Crystal & Space group & Case & Functional & Remark & Formation energy [eV/atom] \\
\hline
ordered BaMg$_{0.75}$Zn$_{0.25}$ & P4/mmm, tetragonal & - & DFT-r2SCAN & - & -0.08 \\
KHgTlCl6 & P312 & - & DFT-HSE06 & - & -1.02 \\
Ge3Se4 & Pbam & - & MACE-MPA-0 (machine-learned potential) & - & -0.20 \\
CsMnVCl$_{6}$ & P312, trigonal & - & DFT-PBEsol & - & -1.41 \\
GeMo2C2Sn & I-4m2 & - & PET-MAD-S 1.6 (machine-learned potential) & - & 0.83 \\
Zr$_{2}$PdNi$_{3}$Al$_{2}$ & P3m1, trigonal & - & r2SCAN-L & doubtful: it includes the strain energy of another functional's geometry & -0.65 \\
Ta$_{2}$AuNiCu$_{2}$In$_{2}$ & P-4m2, tetragonal & - & DFT-HSE06 & - & 0.07 \\
ScSiTe3 & P-31m & - & DFT (LDA) & - & -0.65 \\
Rh2Ni & C2/m & - & DFT-r2SCAN & - & 0.04 \\
BaBi$_{2}$ZrO$_{6}$ & R3, rhombohedral & - & MACE-MPA-0+D3(BJ) (machine-learned potential) & - & -2.35 \\
LiBaTeF & P4/nmm, tetragonal & - & DFT-HSE06 & - & -2.51 \\
Mg$_{2}$Zn$_{4}$Se$_{5}$Te & Cm, monoclinic & - & DFT-r2SCAN & - & -0.97 \\
Ag$_{2}$CaSiSSe$_{3}$ & Cm, monoclinic & - & DFT (LDA) & doubtful: it includes the strain energy of another functional's geometry & -0.69 \\
ZnPb3O4 & Amm2 & - & DFT (LDA) & doubtful: it includes the strain energy of another functional's geometry & -1.10 \\
ordered Hf$_{0.75}$Zr$_{0.25}$O$_{2}$ & R-3m, rhombohedral & - & LAK & doubtful: it includes the strain energy of another functional's geometry & -3.83 \\
MgCuAgI4 & Ama2 & - & MS2 & doubtful: it includes the strain energy of another functional's geometry & -0.60 \\
Co$_{8}$NiAg & P3m1, trigonal & - & OFR2 & doubtful: it includes the strain energy of another functional's geometry & 0.12 \\
Ti$_{3}$Co$_{4}$Al & P4/mmm, tetragonal & - & DFT-PBEsol & - & -0.51 \\
SrCu$_{3}$InS$_{4}$ & Ama2, orthorhombic & - & revTPSS & doubtful: it includes the strain energy of another functional's geometry & -0.68 \\
MnFe$_{2}$SiGe & P2/m, monoclinic & - & DFT-PBEsol & - & -0.25 \\
Ti$_{5}$Al$_{3}$ & Cmmm, orthorhombic & - & PET-OMAD-S (machine-learned potential) & - & -0.31 \\
Zr3RuSi3 & C2/m & - & DFT-r2SCAN & - & -0.98 \\
ordered Sr$_{0.8}$Ba$_{0.2}$S & I4/m, tetragonal & - & TPSS & doubtful: it includes the strain energy of another functional's geometry & -2.24 \\
V$_{5}$Pd & P4/mmm, tetragonal & - & DFT-PBEsol & - & -0.09 \\
Fe3TlCd2 & P4/mmm & - & DFT-r2SCAN & - & 0.46 \\
TiVSi & P4/nmm, tetragonal & - & DFT-r2SCAN & - & -0.72 \\
TaNb$_{2}$Mo$_{3}$ & I4/mmm, tetragonal & I4/mmm order with 67% unlike pairs & N12 & doubtful: it includes the strain energy of another functional's geometry & -0.14 \\
Ti5In3 & Cmmm & - & DFT-PBEsol & - & -0.16 \\
BaMnZnF$_{6}$ & P312, trigonal & - & DFT-r2SCAN & - & -3.23 \\
MnBSi & P2$_{1}$/m, monoclinic & - & RPA@r2SCAN & - & -0.29 \\
LaIrGa$_{2}$ & Cmcm, orthorhombic & - & DFT-r2SCAN & - & -0.81 \\
BaSrCuAsO & Cm & - & DFT-PBEsol & - & -1.45 \\